Calculated properties

| Compound | Case | Functional | Remark | Principal ²⁹Si hyperfine value (smallest in size) [MHz] | Principal ²⁹Si hyperfine value (middle in size) [MHz] | Principal ²⁹Si hyperfine value (largest in size) [MHz] |
|---|---|---|---|---|---|---|
| c-Si | yttrium at an interstitial site, charge +1, spin 1, about C3v symmetry, nucleus: Si with 4 Si at 2.35 to 2.36 Å, 5.97 Å from the atom with the most spin, mean of 6 alike | HSE06 | the ground state is unsure; the isotropic part lacks core polarization | -5.77 | -5.84 | -6.67 |